Simulation summary

r2SCAN shifted to the HSE06 gap run on NaSb3F10 (P63, No. 173) finished: direct absorption edge (α = 1 μm⁻¹) = 6.40 eV, calculated absorption edge offset above E_g = 0.07 eV, direct absorption edge (α = 10 μm⁻¹) = 6.49 eV, direct-transition absorption coefficient α(589 nm) = 0.00 per μm, ideal PCE at 0.5 μm absorber thickness (direct transitions only) = 0.0 %
r²SCAN run on LaOs2B2 (Fddd) finished: V/N = 15.4 Å³ per atom
r²SCAN run on La2CoAg (Amm2) finished: Ag 4d PDOS per atom integrated over occupied states = 9.7, centre of gravity of the occupied Ag 4d states with respect to the Fermi energy = -5.46 eV
r²SCAN run on Pt5GaSn (P4/mmm, No. 123) (remark: metallic, and in good metals electrons carry most of the heat) finished: Pugh's ratio B/G = 2.88, longitudinal wave speed c_L = 4.20 km/s, shear-wave speed c_s = 2.04 km/s, average speed of sound = 2.30 km/s, T_D = 267 K, minimum lattice thermal conductivity = 0.70 W m⁻¹ K⁻¹